Calculated properties

fourfold vacancy beside two Sn in polar HfO2 at Δμ(O) = −3.9 eV was studied in VASP (PBEsol, Makov-Payne), where its depth of the first electron equals 2.35 eV, its optical depth of the first electron equals 3.54 eV and its correlation energy U equals -0.368 eV.